{"compound": "cubic Y2O3", "space_group": "Ia-3", "system": "F on O's site next to Hf on Y's site, charge -2, spin 1, on the Y site with 6 O at a mean 2.28 Å, about C1 symmetry, nucleus: Y with 6 O at 2.28 to 2.35 Å, 3.75 Å from the atom with the most spin", "method": "hybrid DFT (HSE06)", "remark": "hardly checked against measurements for such a metal; the orbital term is left out, and may be large; the isotropic part lacks core polarization", "A_iso(⁸⁹Y) [MHz]": -20.6, "Y-89 axial HFCC b (A∥ = a_iso + 2b) [MHz]": -1.05}
{"compound": "m-hafnia", "system": "Y_Hf–H_i pair, charge +1, spin 1/2, about C1 symmetry, nucleus: Y with 7 O at 2.16 to 2.39 Å, part of the defect, 2.39 Å from the atom with the most spin", "method": "DD-PBE0 on HSE06 geometries", "remark": "the isotropic part lacks core polarization", "A_iso(⁸⁹Y) [MHz]": 2.53, "Y-89 axial HFCC b (A∥ = a_iso + 2b) [MHz]": -0.09}